Calculated properties

Calculations on the (010) surface of orthorhombic titanium oxide (TiO2) (space group Pnma, no. 62) (5.6-Å-thick slab) with DFT (PBEsol) yield a surface energy of 0.31 J/m². Experiment gives TiO2 (rutile, P42/mnm) a mean surface energy of 2.2 J/m² (calorimetry). Calculations on P_C in trigonal Cr3TaCN3 (space group P3m1, no. 156) (1 of 4 replaced) with DFT (PBEsol) yield a substitution energy of 0.54 eV. With DFT (PBEsol), we obtain for cubic CsSnBr3 (space group Pm-3m, no. 221) a volume of 38.6 Å³ per atom. With r2SCAN meta-GGA, we obtain for the (11-20) surface of rhombohedral scandium indium oxide (ScInO3) (space group R3c, no. 161) (8.1-Å-thick slab) a computed smallest direct gap of 2.575 eV.